Calculated properties

Formula	Space group	Case	Method	Remark	top zone-centre optical mode [cm-1]
Au2NiIn	I-4m2, #119	-	DFT-PBEsol	without LO-TO splitting	168
NaLiSe	P4/nmm, #129	-	vdW-DF-cx	without LO-TO splitting	408
Au4Al3	I4/mmm	-	EAM (force field)	doubtful: it relaxed to a cell whose proportions differ from the given one's by over 8%; without LO-TO splitting	217
Hf2Zr2O	P4/mmm, #123	-	BEEF-vdW	without LO-TO splitting	438
AgBS2	C2/m, #12	fixed AgBSe2 cell	DFT-PBEsol	without LO-TO splitting	734
MgHfF6	R-3, #148	fixed MgTiF6 cell	DFT (LDA)	doubtful: it relaxed to a cell whose proportions differ from the given one's by over 8%; without LO-TO splitting	663
SrCdAsI	R-3m, #166	-	DFT (LDA)	without LO-TO splitting	188
TaPt6Al	P4/mmm, #123	-	DFT-HSE06	without LO-TO splitting	238
GeSi3C3Sn	Amm2, #38	-	DFT-r2SCAN	without LO-TO splitting	761
BaCdPt2Al	I-4m2, #119	-	DFT-PBEsol	doubtful: it relaxed to a cell whose proportions differ from the given one's by over 8%; without LO-TO splitting	220
BaSrAg4Ge2Si2	Amm2	+3% biaxial strain in the (001) plane	DFT-PBEsol	without LO-TO splitting	310
ordered Si0.25Sn0.75O2	C2/m, #12	-	DFT-PBEsol	without LO-TO splitting	775
ordered Zr0.5Hf0.5C	R3m, #160	-	DFT-PBEsol	without LO-TO splitting	669
2-MnP4	-	-2% equibiaxial strain in (010)	DFT-HSE06	without LO-TO splitting	591
Sc5Nb2O12	C2/m, #12	-1.5% equibiaxial strain in (100)	DFT-PBEsol	without LO-TO splitting	799
AgInCl4	I-4, #82	P = 3 GPa	DFT-HSE06	without LO-TO splitting	327